Simulation summary

r2SCAN meta-GGA predicts that an O atom (bonded to 3 In; 3.12 Å from the defect) at an O vacancy holding two H (charge 0; as two H on metals; the missing O was bonded to 2 In, 1 Ga and 1 Zn; nearest metals Zn at 2.0 Å, Ga at 2.4 Å, In at 2.5 Å, In at 2.5 Å and Ga at 3.3 Å) in InGaZnO4 in a low-density amorphous state at 4.75 g/cm³ (remark: such values missed their lab check; a learned potential made the glass) has a NQCC C_Q for ¹⁷O of 5.10 MHz and a quadrupolar asymmetry of 0.54.
r2SCAN+rVV10 gives the reaction Ge2H6(g) → GeH3* + GeH3* (dissociative adsorption) at neighbouring atoms of two dimers in one row (bare Si and bare Si) on Si(001)-(2×1):H surface, apart from the reacting sites (2.36 nm² simulation cell) a TS bond distance Ge-Si, shorter of the two bonds formed in the reaction of 2.83 angstrom, a TS bond distance Ge-Si, longer of the two bonds formed in the reaction of 3.05 angstrom, a d(Ge–Ge) at the TS (bond cleaved) of 2.52 angstrom and a lower bound on the imaginary frequency of the transition state of 104 cm^-1.
PBEsol ΔSCF on r2SCAN+rVV10 geometries gives an N atom (in C3H9AlNO; bonded to 2 H and Al; accepting an H bond from N, donating an H bond to N) of the adsorbed product of the step N-AlMe(OiPr)* + NH3 → N-Al(NH2)(OiPr)* + CH4 (earlier: AlMe2(OiPr) monomer binds at N-H and loses Me as CH4) on (10-10)-oriented AlN whose outermost Al atoms each carry one NH2 and whose outermost N atoms each carry one H (adsorption density 1.08 nm⁻²) (remark: its lab check passed, but had no case like this; the product may have lower forms) a N 1s BE (vs. E_vac of the adsorbate-free surface, one-point calibration to experiment) of 401.84 eV and a nitrogen 1s core-electron binding energy shift (ΔCEBE) from the same level in the substrate of 0.90 eV.
rev-vdW-DF2 gives As_Nb in NbSi2(10-12) (Si-terminated, site depth 4.1 Å) (remark: metastable, as a structure with a displaced host atom lies lower) a vertical position of As above the clean surface's outermost atoms of -3.87 angstrom, an off-site relaxation distance of arsenic of 0.71 angstrom, a shortest d(As–Si) of 2.49 angstrom, a shortest d(As–Nb) of 2.71 angstrom, an atoms-in-molecules (AIM) charge of arsenic of -0.48 e and a maximum relaxation distance of any host atom of 0.41 angstrom.
HSE06 on r2SCAN geometries predicts that an O atom (bonded to 1 In, 1 Ga and 1 Zn; 3.61 Å from the defect) at an O vacancy holding one H (charge +1; as H on metal; the missing O was bonded to 2 In and 2 Zn; nearest metals Zn at 1.8 Å, Zn at 2.0 Å, In at 2.3 Å, In at 2.6 Å and Ga at 3.4 Å) in amorphous In-Ga-Zn oxide (In:Ga:Zn = 2:1:1) (remark: such values missed their lab check; a learned potential made the glass) has a NQCC C_Q for ¹⁷O of 5.53 MHz.
r2SCAN+rVV10//rev-vdW-DF2 gives BHBr2* → BBr2* + H* on Mo(321) (remark: the same calculation in rev-vdW-DF2 missed its lab check) an E_TS − E_IS, with the adsorbed reactant as initial state of 0.53 eV and a transition-state energy referenced to the vapour-phase reactant of -2.64 eV.
detailed balance with unit sticking on r2SCAN+rVV10//rev-vdW-DF2 predicts that the AlCl3/Rh(211) adsorption system (remark: the same calculation in rev-vdW-DF2 missed its lab check on binding energies; some starts fell apart, so it may be short-lived; the slab's lower magnetic state isn't used) has a log10(k_d/s⁻¹) for desorption at 200 °C of -20.4, a log10(k_d/s⁻¹) for desorption at 300 °C of -14.0 and a log10(k_d/s⁻¹) for desorption at 400 °C of -9.6.
DD-r2SCAN gives the nitrogen–silicon complex (N_{i}–Si_{Hf}) in monoclinic HfO2 (most favourable atomic arrangement for each defect charge) (remark: not checked against measurements) a (1+/1-) charge transition level above the VBM of 3.07 eV, a pressure dependence of the (+1/-1) level above E_V, d(E_T − E_V)/dP of 16 meV/GPa and a pressure coefficient of the energy separation from the (+1/-1) level up to the CBM of -8 meV/GPa.
r2SCAN+rVV10//rev-vdW-DF2 predicts that CH2CNH adsorbed on Ni-terminated δ-Ni2Si(100) (axes b < a < c) (remark: the same calculation in rev-vdW-DF2 missed its lab check) has an adsorption energy (negative values indicate binding) of -2.29 eV and a reaction energy to form it from the gases CH4, NH3 and H2 of 2.48 eV.
PBE0-D3(BJ)//ωB97X-D3(BJ) predicts that gaseous Ru(CO)3 (name: tricarbonylruthenium) has a triplet energy relative to the singlet (without ZPE) of 0.33 eV.
r2SCAN meta-GGA gives an O atom (bonded to 2 In and 1 Ga; 3.18 Å from the defect) at interstitial H (charge -1; as H on metal; nearest metals Ga at 1.7 Å, In at 2.1 Å, In at 2.4 Å, Zn at 2.8 Å and In at 3.0 Å) in a-In–Ga–Zn–O with cation ratio In:Ga:Zn = 1:2:1 (remark: such values missed their lab check; a learned potential made the glass; usually not the lowest form at this charge; includes a lasting rearrangement of the glass) a NQCC C_Q for ¹⁷O of 5.01 MHz and a quadrupolar asymmetry of 0.30.
transition-state theory on HSE06-D3(BJ)//r2SCAN+rVV10 predicts that the reaction N-H* + Mo(C6H6)2 → N-Mo(C6H6)(C6H6·H)* on amorphous Si3N4 surface with 4.3 NH2 nm⁻² and 4.3 NH nm⁻² (lateral cell area 1.16 nm², under 10 Pa of gas) (remark: r2SCAN+rVV10 missed its lab check on sticking probabilities; a lower path may exist; a structure isn't fully relaxed; an approximate top, which may be no true saddle; its edge-sharing tetrahedra may be unusually reactive; one patch of a glass that a learned potential made; the product can fall back, so it assumes a further step that takes 1 s; the slab has a lower form) has a log10 of the net rate per site in s⁻¹ at 150 °C, for this reaction in the absence of competing ones of -17.9, a log10 of the net rate per site in s⁻¹ at 250 °C, for this reaction in the absence of competing ones of -17.2, a log10 of the net rate per site in s⁻¹ at 350 °C, for this reaction in the absence of competing ones of -16.6 and a log10 of the net rate per site in s⁻¹ at 450 °C, for this reaction in the absence of competing ones of -16.2.